Crystal	Space group	System	Method	Remark	Result
LaYP2	R-3m	(10-10) surface, 10.6 Å film	vdW-DF-C09	doubtful: it includes the strain energy of another functional's geometry	γ_surf 1.91 J/m^2
orthorhombic NbRhAs2(001)	Pnma, orthorhombic	12.7 Å film	r2SCAN+SOC	-	E_vac − EF 4.58 eV
PbSnS2	C2/m	(010) surface, 8.2 Å film	r²SCAN	-	IP 4.84 eV
tetragonal CaPd4Ge2	P4_2/mnm, tetragonal	-	PET-OMat-S (machine-learned potential)	-	atomic volume 17.7 Å3/atom
hexagonal CaCuBi(10-10)	P6_3mc, hexagonal	8.0 Å film	HSE	doubtful: it includes the strain energy of another functional's geometry	γ_surf 0.89 J/m^2
hexagonal Nb6CuP2	P-62m, hexagonal	-	AM05	-	density of states within about 0.4 eV of the Fermi energy 0.747 states/eV per atom
tetragonal Nb4O5	P4_2/nmc, tetragonal	nitrogen substitutional on oxygen (site 1 of 2), 1 in 20	HSE	-	ΔE_sub 2.97 eV
orthorhombic NaMg2InSe4	Ama2, orthorhombic	-	BLYP	doubtful: it includes the strain energy of another functional's geometry	formation enthalpy -1.13 eV per atom
monoclinic Ti4NbAl5	Cm, monoclinic	-	vdW-DF2	-	density of states within about 0.4 eV of the Fermi energy 0.801 states/eV per atom
monoclinic Ta3W2Mo(100)	P2/m, monoclinic	5.6 Å film	optB88-vdW	doubtful: it includes the strain energy of another functional's geometry	γ_surf 3.33 J/m^2
hexagonal Y2ZrIr3(10-10)	P6_3/mmc, hexagonal	14.6 Å film	r²SCAN	-	⟨dNN⟩ 2.761 Å; film thickness t from the outermost nuclear positions 13.24 Å; shortest interatomic distance 2.548 Å
YRh2Ga2	-	thin (100)-oriented layer, about 8 Å thick (on the ordered crystal's own axes), with Al for the outermost Ga	r²SCAN	-	E_vac − EF 4.01 eV
SnZnTe2	-	sheet	HLE16	doubtful	IP 7.21 eV
theta-Al2Cu(101)	-	5.6 Å film	r²SCAN	-	density of states within about 0.2 eV of the Fermi energy 0.378 states/eV per atom
wurtsalt ZnZrN2	-	-	GW (G0W0 from HSE06)	-	calculated max. energy gap near EF 3.211 eV; calculated highest occupied to lowest unoccupied eigenvalue gap 3.211 eV
Cs2PtCl4	P4/mmm	Ga substituting for Pt, 1 in 4	WC	-	net μ_spin per cell 1 μB; maximum site-projected spin moment 0.272 μB